Simulation summary

* Al1 Nb1 Pd5 [P4/mmm], neutral antisite Pd on the Al sublattice, 28-atom supercell: GGA-PBEsol electronic DOS in a window of about ±0.4 eV centered on the Fermi energy 0.292 states/eV per atom
* In2S5 [Cc], neutral S interstitial, 28-atom cell, In-rich: PBEsol+D3(BJ) (remark: doubtful: it includes the strain energy of another functional's geometry) formation energy 1.43 eV
* Pb1 Se2 Sn1(11-20) surface [R-3m], 4.3 Å thick: optB88-vdW (remark: doubtful: it includes the strain energy of another functional's geometry) surface energy σ 0.31 J/m2
* Co3 Fe1 Ni3 [P6_3/m], neutral vacancy on the Co sublattice, 28-atom supercell: HSE12s (remark: doubtful: the cells may be in different spin or electronic states, so their differences needn't come from the stated change) electronic DOS in a window of about ±0.4 eV centered on the Fermi energy 0.234 states/eV per atom, spin polarization P close to the Fermi level -10.25 %, M_tot per cell 47.22 Bohr magnetons, maximum atom-resolved spin moment 3.490 Bohr magnetons